Computed values

With PBE0-1/3, we obtain for Cd5ZnSSe5 (space group P3m1) a theoretical band gap of 2.79 eV.